DFT results

tetragonal NbAu<sub>4</sub>(110) (space group I4/m) (13.5-Å-thick slab) was studied in MS-PBEl, where its computed bandgap energy equals 0.00 eV. Within HSE12s, Ta3Nb4 (space group I4/mmm) is found to have a computed bandgap energy of 0.00 eV. tetragonal PtPb<sub>2</sub>(100) (space group I4/mcm) (10.5-Å-thick slab) was studied in SOGGA, where its computed bandgap energy equals 0.00 eV. Within r2SCAN+rVV10, the (110) surface of VWPd4 (space group P4/mmm) (7.7 Å film) is found to have a computed bandgap energy of 0.00 eV. Within r2SCAN+D3(BJ), 2H-CuAlO<sub>2</sub> is found to have a computed bandgap energy of 2.30 eV. Within r2SCAN, hexagonal CaY<sub>2</sub>Cu<sub>6</sub>(10-10) (space group P6/mmm) (6.3-Å-thick slab) is found to have a computed bandgap energy of 0.00 eV. monoclinic ScSb<sub>5</sub>Se<sub>3</sub>Te<sub>6</sub> (space group Cm) was studied in LDA, where its computed bandgap energy equals 0.51 eV. orthorhombic In<sub>2</sub>O<sub>3</sub>(010) (space group Pbcn) (11.1-Å-thick slab) was studied in PBEsol, where its computed bandgap energy equals 0.32 eV. Measurements on bulk In2O3 (bixbyite) find an optical gap of 3.7 eV (onset of strong direct absorption, not the fundamental gap, optical absorption).